DFT results

Q: What does ωB97M-V/C-PCM//B3LYP-D4 with no outer waters give for the aqueous equilibrium [MoO(OH)4]⁻ + HF ⇌ [MoOF(OH)3(H2O)]⁻ (remark: not checked against measurements, and ωB97M-V/SMD's mean absolute error on binding constants is 9.3 log units)?
A: The log K at 25 °C is 5.5.

Task: estimate the ωB97M-V/C-PCM//B3LYP-D4 with no outer waters result for the reaction [RuO(OH)4] + H3PO4 ⇌ [RuO2(H2PO4)(OH)(H2O)] + H2O in aqueous solution (ligand, in any protonation state: phosphate) (remark: not checked against measurements, and ωB97M-V/SMD's mean absolute error on binding constants is 9.3 log units; a closed shell was kept, though an open one is lower).
Answer: log K at 25 °C -3.3

Task: estimate the r²SCAN-D4/SMD//B3LYP-D4 with no outer waters result for the aqueous equilibrium [Hf(OH)2(H2O)6]²⁺ + C3H6O3 ⇌ [Hf(C3H4O3)(H2O)6]²⁺ + 2 H2O (ligand, in any protonation state: L-lactate) (remark: not checked against measurements, and ωB97M-V/SMD's mean absolute error on binding constants is 9.3 log units).
Answer: log K at 25 °C 5.8

Q: What does r²SCAN-D4/SMD//B3LYP-D4 with 12 explicit outer waters give for the complexation reaction [WO4]²⁻ + C2H5NO2 = [WO3(C2H3NO2)(H2O)]²⁻ in water (ligand, in any protonation state: acetohydroxamate) (remark: not checked against measurements, and ωB97M-V/SMD's mean absolute error on binding constants is 2.5 log units)?
A: The log K at 25 °C is 0.4.

Q: What does LC-ωPBE-D3(BJ)/SMD//B3LYP-D4 with no outer waters give for ligand exchange between [WO2(C2HO4)(C2O4)(H2O)]⁻ and C2H2O4 yielding [WO(C2HO4)(C2O4)2(H2O)]⁻ and H2O in aqueous solution (ligand, in any protonation state: oxalate) (remark: not checked against measurements, and ωB97M-V/SMD's mean absolute error on binding constants is 9.3 log units)?
A: The log K at 25 °C is -3.7.

Task: estimate the r²SCAN-D4/SMD//B3LYP-D4 with no outer waters result for the aqueous equilibrium [Ti(OH)4(H2O)2] + NH3 ⇌ [Ti(NH3)(OH)4(H2O)] + H2O (remark: not checked against measurements, and ωB97M-V/SMD's mean absolute error on binding constants is 9.3 log units).
Answer: log K at 25 °C 3.1

Q: What does PBE0-D3(BJ)/SMD//B3LYP-D4 with no outer waters give for MoO(OH)3(H2O) + H4SiO4 = MoO(H3SiO4)(OH)2(H2O)2 (aqueous) (ligand, in any protonation state: silicate) (remark: not checked against measurements, and ωB97M-V/SMD's mean absolute error on binding constants is 9.3 log units)?
A: The log K at 25 °C is -0.3.